Computed values

Q: What does rev-vdW-DF2//r²SCAN+rVV10 give for the reaction O-H* + Si(nPr)(OMe)3 → O-Si(nPr)(OMe)2* + MeOH (first ligand exchange) on amorphous SiO2 with 4.1 OH/nm² (surface supercell of 1.45 nm²) (remark: not checked against measurements; one patch of a glass that a learned potential made)?
A: The adsorption energy of the reactant before it reacts (negative values mean binding) is -1.36 eV, the reaction energy after desorption of the gaseous product, relative to the separated reactants is -0.86 eV, the reaction energy from separated reactants to adsorbed products, before desorption is -1.32 eV and the desorption energy of the gas-phase product is 0.46 eV.

Task: estimate the r²SCAN+rVV10 result for the etch step (*N)2(*NH)SiCl + HF(g) → (*N)2(*NH)SiF + HCl(g) (HF replacing Cl) on β-Si3N4(0001) with 6.0 NH2 and 6.0 NH per nm² (1.50 nm² cell) (remark: not checked against measurements).
Answer: ΔE_ads prior to reaction (< 0 when bound) -0.52 eV, relative energy of the separated products (separated reactants = 0) -0.58 eV, reaction energy from separated reactants to adsorbed products -0.96 eV and desorption energy E_des of the volatile product 0.38 eV

Q: What does HSE06-D3(BJ)//r²SCAN+rVV10 give for the etch step (*Ge)(*Si)SiF2 + HF(g) → (*Si)SiF3 + *GeH (HF breaking the Si-Ge back bond; once the site has reacted with 1 F2; Ge in place of one of the site's Si neighbours) on Si(100)-(2×1) surface with every surface dimer terminated by one F per atom (cell area 1.18 nm²) (remark: not checked against measurements)?
A: The ΔE_ads before reaction (negative if bound) is -0.26 eV and the energy change from the separated reactants to the product is -0.92 eV.

Q: What does r²SCAN+rVV10 give for the reaction CH4(g) → CH3* + H* (dissociative adsorption; CH3 goes to the Ga rest atom and H to the Ga adatom) at an adatom and the nearest rest atom (bare Ga and bare Ga) on clean GaN(0001)-2×2 with Ga adatoms (1.05 nm² cell) (remark: not checked against measurements)?
A: The adsorption energy of the reactant before it reacts (negative values mean binding) is -0.21 eV and the energy change on going from the separated reactants to the product is -0.94 eV.

Task: estimate the HSE06-D3(BJ)//r²SCAN+rVV10 with a ωB97M-V cluster correction result for the reaction C2H4(g) → C2H4* (addition to dangling bonds; one C atom bonds to each site) at the two atoms of one dimer (bare Ge and bare Ge) on otherwise hydrogen-covered germanium (001)-(2×1) surface (surface supercell of 2.56 nm²) (remark: not checked against measurements).
Answer: adsorption energy of the reactant before it reacts (negative values mean binding) -0.67 eV and energy change on going from the separated reactants to the product -1.52 eV

Task: estimate the r²SCAN+rVV10 result for the reaction Pt(MeCp)Me3 → Pt(MeCp)Me2* + Me* (dissociative adsorption) on Ru(0001), with a quarter layer of O in hcp hollows (2×2) (1.01 nm² cell) (remark: not checked against measurements).
Answer: adsorption energy of the reactant before it reacts (negative values mean binding) -1.28 eV, energy change on going from the separated reactants to the product -1.25 eV and energy of reaction from isolated reactants to product, at the best site identified -2.13 eV

Task: estimate the RPBE//r²SCAN+rVV10 result for the reaction SiH2Cl2(g) → SiH2Cl* + Cl* (dissociative adsorption; the two halves go to facing atoms of two dimer rows) at whichever two nearby dimer atoms give the lowest path (bare Ge and bare Ge) on clean Si(001)-2×1 capped by two atomic layers of Ge (surface supercell of 2.36 nm²) (remark: not checked against measurements).
Answer: adsorption energy of the reactant before it reacts (negative values mean binding) 0.19 eV and energy change on going from the separated reactants to the product -0.29 eV

Task: estimate the rev-vdW-DF2//r²SCAN+rVV10 result for the ligand transfer O* + CCl4 → O-CCl3* + Cl*, which hands Cl to a top Zn atom (originally bonded to 3 O) on unmodified (10-10) surface of B4-type (wurtzite) ZnO (cell area 1.34 nm²) (remark: not checked against measurements).
Answer: ΔE_ads before reaction (negative if bound) -0.65 eV

Q: What does ωB97M-V//r²SCAN+rVV10 give for the etch step CHF3(g) → CHF2 (on 1 O and 1 Zr) + F (on 2 Zr) (CHF3 breaking its C-F bond) on bare monoclinic ZrO2(-111) (1.33 nm² cell) (remark: not checked against measurements)?
A: The ΔE_ads before reaction (negative if bound) is -0.74 eV and the energy change from the separated reactants to the product is -2.51 eV.

Task: estimate the rev-vdW-DF2//r²SCAN+rVV10 result for the reaction O-Hf(OMe)3* + H2O → O-Hf(OH)(OMe)2* + MeOH (co-reactant's ligand exchange; following O-H* + Hf(OMe)4 → O-Hf(OMe)3* + MeOH; the grafted Hf is bonded to two O of the surface) on monoclinic HfO2(-111) ALD starting surface with 2.3 terminal hydroxyls and 2.3 bridging hydroxyls (OH) per nm² (surface supercell of 1.31 nm²) (remark: not checked against measurements).
Answer: adsorption energy of the reactant before it reacts (negative values mean binding) -1.17 eV, reaction energy after desorption of the gaseous product, relative to the separated reactants 0.14 eV, reaction energy from separated reactants to adsorbed products, before desorption -0.41 eV and desorption energy of the gas-phase product 0.55 eV

Q: What does rev-vdW-DF2//r²SCAN+rVV10 give for the reaction N-H* + AlCl3 → N-AlCl2* + HCl (first ligand exchange) on AlN(10-10) with Al-NH2 and N-H surface groups, one on each top Al and N atom (surface supercell of 0.93 nm²) (remark: not checked against measurements)?
A: The adsorption energy of the reactant before it reacts (negative values mean binding) is -2.17 eV, the reaction energy after desorption of the gaseous product, relative to the separated reactants is -0.87 eV, the ΔE_rxn from the separated reactants to the separated products, at the most favourable site found is -1.39 eV, the reaction energy from separated reactants to adsorbed products, before desorption is -2.01 eV and the desorption energy of the gas-phase product is 1.13 eV.

Q: What does RPBE//r²SCAN+rVV10 give for the etch step *Ga + *OH + HF(g) → *Ga-F + H2O(g) (HF turning OH into H2O) on GaAs(110), with one OH on each top Ga and one H on each top As (1.35 nm² cell) (remark: not checked against measurements; the surface is metastable, as it has a lower form)?
A: The ΔE_ads before reaction (negative if bound) is -0.50 eV, the ΔEr from isolated reactants to desorbed products is -0.45 eV, the reaction energy from the separated reactants to the adsorbed products, before desorption is -0.32 eV and the desorption energy of the volatile product is -0.13 eV.

Task: estimate the ωB97M-V//r²SCAN+rVV10 result for the ligand transfer F* + BBr3 → Br* + BFBr2, which hands Br to a top Hf atom (originally bonded to 6 F) on HfF4(100) (1.52 nm² cell) (remark: not checked against measurements).
Answer: ΔE_ads before reaction (negative if bound) -0.70 eV, ΔEr from isolated reactants to desorbed products -0.48 eV, reaction energy from the separated reactants to the adsorbed products, before desorption -0.70 eV and desorption energy of the volatile product 0.22 eV

Q: What does ωB97M-V//r²SCAN+rVV10 with a CCSD(T) cluster correction give for the reaction H(g) + CH3* → CH2* + H2(g) (abstraction by a radical) at a surface Si atom at a step's edge on otherwise H-covered 4H-SiC(000-1) with bilayer steps (a neighbouring Si bears H, 2.62 nm² cell) (remark: not checked against measurements)?
A: The adsorption energy of the reactant before it reacts (negative values mean binding) is 0.02 eV, the reaction energy after desorption of the gaseous product, relative to the separated reactants is -0.19 eV, the reaction energy from separated reactants to adsorbed products, before desorption is -0.24 eV and the desorption energy of the gas-phase product is 0.05 eV.